CdGeN2 (cadmium germanium nitride) [P41212] | a photovoltaic cell's simulation (drift-diffusion, with HSE06's gap and AMSET on r2SCAN's bands) | laser power converter efficiency at a wavelength of 520 nm: 6.4 % | fill factor (FF) under a 520 nm laser: 54 % | short-circuit responsivity under a 520 nm laser: 78 mA/W | open-circuit photovoltage under laser excitation at 520 nm: 1.54 V
MgZn4Te5 [R3m], light: 520, lifetime: 1, gap: HSE06, bands: semilocal | a photovoltaic cell's simulation (drift-diffusion, with HSE06's gap and AMSET on r2SCAN's bands) | laser power converter efficiency at a wavelength of 520 nm: 59.3 % | open-circuit photovoltage under laser excitation at 520 nm: 1.75 V | short-circuit responsivity under a 520 nm laser: 395 mA/W
Bi2Mg10Te7 [Imm2], light: 520, lifetime: 1, gap: HSE06, bands: semilocal | a photovoltaic cell's simulation (drift-diffusion, with HSE06's gap and AMSET on r2SCAN's bands) | laser power converter efficiency at a wavelength of 520 nm: 45.8 % | open-circuit photovoltage under laser excitation at 520 nm: 1.36 V | short-circuit responsivity under a 520 nm laser: 401 mA/W | fill factor (FF) under a 520 nm laser: 84 %